Calculated properties

V3Cu [Cmmm] was studied in SevenNet-0 (machine-learned potential) (remark: doubtful: it relaxed to a cell whose proportions differ from the given one's by over 8%; without LO-TO splitting), where its highest optical phonon frequency at Γ equals 268 1/cm.
Within HSE06, NbCu2Al [P4/mmm] (remark: without LO-TO splitting) is found to have a highest optical phonon frequency at Γ of 282 1/cm.
Within PBEsol, Cr2CoGe [P4/mmm] (remark: without LO-TO splitting) is found to have a highest optical phonon frequency at Γ of 305 1/cm.
Within r2SCAN+D3(BJ), C5H5Br5 [P21/c] (at 4 GPa) (remark: without LO-TO splitting) is found to have a highest optical phonon frequency at Γ of 3168 1/cm.